DFT results

PBEsol at r2SCAN's lattice run on β-Si3N4 in P63/m, #176, Mg(Si)-Si(N) pair, charge +3, C1 but nearly Cs symmetry (remark: may depend on the cell's size and k-points) finished: interatomic distance d_Si–N from the defect Si, averaged over 3 adjacent N atoms = 1.713 Å